Simulation summary

Crystal & Space group & System & Theory & Remark & Mean electron effective mass [m_e] \\
\hline
InSe (indium monoselenide) & - & 2D sheet, in-plane ε$_{xx}$ = ε$_{yy}$ = -1.5% & PBEsol & - & 0.18 \\
rhombohedral HfSn$_3$O$_8$ & No. 166 & - & PBE & - & 0.36 \\
monoclinic Sc$_2$Ti$_2$S$_7$ & No. 12 & - & LDA+U & - & 0.90 \\
SnS (tin monosulfide) & - & 2D sheet, in-plane ε$_{xx}$ = ε$_{yy}$ = -0.75% & r2SCAN & doubtful: it relaxed to a cell whose proportions differ from the given one's by over 8% & 0.25 \\